{"formula": "KCdPuTe3", "sg": "Cmcm", "xc": "HSE06", "computed minimum direct energy gap [eV]": 1.98}